First-principles data

Calculations on orthorhombic Sm2Al3Ge4 (Cmce, no. 64) with DFT (r2SCAN) yield an absorption cross section per particle volume (C_abs/V) for a small sphere immersed in water, 400 to 700 nm of 9.3 μm²/μm³ and an absorption cross section per particle volume (C_abs/V) for a small sphere immersed in water, 700 to 1350 nm of 3.0 μm²/μm³.
Calculations on rhombohedral Sc4PdPt2Ag (R-3m, no. 166) with DFT (r2SCAN) yield an absorption cross section per particle volume (C_abs/V) for a small sphere immersed in water, 400 to 700 nm of 29 μm²/μm³ and an absorption cross section per particle volume (C_abs/V) for a small sphere immersed in water, 700 to 1350 nm of 7.6 μm²/μm³.
With DFT (r2SCAN), we obtain for tetragonal Zr2PdGe2 (P4/mbm, no. 127) an absorption cross section per particle volume (C_abs/V) for a small sphere immersed in water, 400 to 700 nm of 13 μm²/μm³ and an absorption cross section per particle volume (C_abs/V) for a small sphere immersed in water, 700 to 1350 nm of 5.2 μm²/μm³.
Calculations on tetragonal SrCoZnP (P4/nmm, no. 129) with r²SCAN+rVV10 yield an absorption cross section per particle volume (C_abs/V) for a small sphere immersed in water, 400 to 700 nm of 26 μm²/μm³ and an absorption cross section per particle volume (C_abs/V) for a small sphere immersed in water, 700 to 1350 nm of 6.1 μm²/μm³.
With DFT (r2SCAN), we obtain for trigonal ScPd2InGa2 (P-3m1, no. 164) an absorption cross section per particle volume (C_abs/V) for a small sphere immersed in water, 400 to 700 nm of 21 μm²/μm³ and an absorption cross section per particle volume (C_abs/V) for a small sphere immersed in water, 700 to 1350 nm of 5.3 μm²/μm³.
With DFT (r2SCAN), we obtain for orthorhombic CuAu2Zn3 (Cmmm, no. 65) an absorption cross section per particle volume (C_abs/V) for a small sphere immersed in water, 400 to 700 nm of 20 μm²/μm³ and an absorption cross section per particle volume (C_abs/V) for a small sphere immersed in water, 700 to 1350 nm of 1.7 μm²/μm³.
Calculations on Ba2PdZn3Sn4 (P-4m2) with DFT (r2SCAN) yield an absorption cross section per particle volume (C_abs/V) for a small sphere immersed in water, 400 to 700 nm of 17 μm²/μm³ and an absorption cross section per particle volume (C_abs/V) for a small sphere immersed in water, 700 to 1350 nm of 7.3 μm²/μm³.
Calculations on tetragonal SnAs (tin arsenide) (I4mm, no. 107) with r²SCAN+rVV10 yield an absorption cross section per particle volume (C_abs/V) for a small sphere immersed in water, 400 to 700 nm of 7.2 μm²/μm³ and an absorption cross section per particle volume (C_abs/V) for a small sphere immersed in water, 700 to 1350 nm of 4.1 μm²/μm³.